DFT results

formula	system	method	remark	result
SiO$_2$/4H-SiC(11-20) stack	Si atom (bonded to 3 O at 1.62 to 1.64 Å and 1 Si at 2.52 Å; 1.4 Å from the defect's centre; 3.1 Å into the amorphous SiO2 from the interface) at an O vacancy (charge 0; 2.2 Å into the amorphous SiO2 from the interface) in a stack	r2SCAN ΔSCF on HSE06 geometries	atoms' shifts narrowly missed their lab check; one small model of the interface; the frozen core made Si's shifts 12% too large in test molecules	Si 2p BE shift vs. the same atom without the defect -0.67 eV
Si(001)/SiO$_2$/HfO$_2$ stack	Si atom (bonded to 3 Si at 2.31 to 2.33 Å and 1 Sb at 2.54 Å; bonded to the added Sb; 2.1 Å into the Si from the Si/SiO2 interface at the channel's upper face) at a Si dangling bond (backed by two Si and one O) with Sb in place of the Si (charge 0; 0.3 Å into the Si from the Si/SiO2 interface at the channel's upper face) in a stack	PBEsol ΔSCF on HSE06 geometries	atoms' shifts narrowly missed their lab check; one small model of the interface; the frozen core made Si's shifts 12% too large in test molecules	Si 2p BE shift vs. the same atom without the defect 0.08 eV; Si 2p core-level shift in the initial-state approximation, with respect to the same atom in the absence of the defect 0.18 eV; final-state component of the Si 2p CLS vs. the same atom in the defect-free cell -0.10 eV